DFT results

crystal & symmetry & method & remark & highest optical phonon frequency at Γ [cm-1] \\
\hline
KLaNb2O6 & P4/mmm & GGA-PBE & without LO-TO splitting & 656 \\